{"formula": "ordered Sn0.1875Ge0.75Si0.0625", "sg": "R3m, #160", "case": "biaxial ε∥ = +0.8%, (0001) plane", "xc": "r²SCAN", "energy relative to the unstrained cell [meV/atom]": 1.448, "mean in-plane stress, positive in tension [GPa]": 1.135}
{"formula": "Al4CO4 (aluminium tetraoxycarbide)", "sg": "Cmc21, #36", "case": "biaxial ε∥ = -1%, (001) plane", "xc": "r²SCAN", "energy relative to the unstrained cell [meV/atom]": 2.093, "mean in-plane stress, positive in tension [GPa]": -2.664}
{"formula": "β-CuCNS", "sg": "R3m", "case": "-3% biaxial strain in the (10-10) plane, other dimensions held", "xc": "PET-OMat-S (machine-learned potential)", "energy relative to the unstrained cell [meV/atom]": 17.23, "mean in-plane stress, positive in tension [GPa]": -5.634}
{"formula": "Pt4Cu3", "sg": "R3", "case": "-1.5% uniaxial strain along [1-100]", "xc": "PET-MAD-S 1.6 (machine-learned potential)", "energy relative to the unstrained cell [meV/atom]": 1.546, "uniaxial stress, positive in tension [GPa]": -2.385}
{"formula": "ordered InP0.5As0.5", "sg": "Pm, #6", "case": "biaxial ε∥ = +1.5%, (100) plane", "xc": "PBEsol", "energy relative to the unstrained cell [meV/atom]": 3.588, "mean in-plane stress, positive in tension [GPa]": 1.449}
{"formula": "LaOsAl4", "sg": "Pmma, #51", "case": "biaxial ε∥ = +2.4%, (010) plane", "xc": "BEEF-vdW", "remark": "doubtful", "energy relative to the unstrained cell [meV/atom]": 9.728}
{"formula": "SrCuMnGe2", "sg": "I-4m2", "case": "+3% uniaxial strain along [001], other dimensions held", "xc": "PBEsol", "energy relative to the unstrained cell [meV/atom]": 5.246, "uniaxial stress, positive in tension [GPa]": 3.152}
{"formula": "Zn6S3Se2Te", "sg": "R3m, #160", "case": "sheared by +1.5% between the [0001] and [1-100] axes", "xc": "r²SCAN", "energy relative to the unstrained cell [meV/atom]": 0.412, "shear stress [GPa]": 0.400}